Computed values

## NdBe₂BN₃H [Ama2]
r2SCAN results
remark: 4f levels left out
theoretical E_gap: 2.31 eV

## InGaSe₃ [R3m], (11-20) surface
r²SCAN+rVV10 results
IP: 6.02 eV

## Cs2NaYH3F3 [R-3m]
r2SCAN results
enthalpy of formation: -1.97 eV/atom

## RaAc11Sb4Te8 [P-3m1]
r²SCAN+rVV10 results
shear elastic modulus: 26 GPa
Young's modulus: 68 GPa

## Cd₄AuAl(BF₄)₄F₁₂ [P-1], (0 0 1) surface
DD-RSH-CAM, as a correction to r²SCAN+rVV10 results
ionization energy (IE) calculated with the DD-RSH-CAM hybrid functional: 15.01 eV
electron affinity χ calculated with DD-RSH-CAM: 8.12 eV

## ZnSnF4 [C2/c]
r2SCAN results
average volume per atom: 13.3 Å³ per atom

## strontium zirconate (SrZrO₃) [Pnma], neutral V_O
r2SCAN results
vacancy-induced change in total magnetic moment: 0.00 μB

## Ta₃AlSi₅ [C2]
PBEsol results
shear elastic modulus: 140 GPa
Young's modulus: 337 GPa

## Hf₂TaSe₆ [P-31m]
r²SCAN+rVV10 results
average volume per atom: 23.9 Å³ per atom

## V₃Ni₁₀Zn [C2/m], (1 1 1) surface, spin polarisation off
r2SCAN results
surface energy: 2.44 J/m^2

## YHf₂Ir₂ [I4/mmm]
r2SCAN results
average volume per atom: 21.6 Å³ per atom

## HfTaC2 [P63/mmc]
r2SCAN results
theoretical E_gap: 0.00 eV

## Hf₃₁RuO₆₄ [Cm]
r2SCAN results
remark: the magnetic order is undecided
net magnetic moment μ: 0.02 μ_B/atom

## ScBO [R-3m]
r²SCAN+rVV10 results
shear elastic modulus: 84 GPa
Young's modulus: 213 GPa

## Fe₃Pt [Pm-3n], (2 1 1) surface
r2SCAN results
work function: 4.30 eV

## Sc₂Pd₆B [R-3m], slab: large
RPBE results
RPBE-calculated carbon adsorption energy ΔE_C*: 3.80 eV
RPBE Ead(CH₃): 1.08 eV
E_ads(C) − E_ads(CH₃) (RPBE): 2.72 eV